Simulation summary

[PET-MAD-S 1.6+D3(BJ) (machine-learned potential)] Bi4Sb2Se3 (space group P-3m1, trigonal): minimum optical phonon frequency ω_min at the Γ point (imaginary modes negative) = 12.52 cm⁻¹